First-principles data

formula, symmetry, method, remark, highest optical phonon frequency at Γ [cm^-1]
Y5Sn3N8, R-3m, PBEsol, without LO-TO splitting, 512
Sc2Cr2CSi2, C2/m, SevenNet-l3i5 (machine-learned potential), doubtful: it relaxed to a cell whose proportions differ from the given one's by over 8%; without LO-TO splitting, 651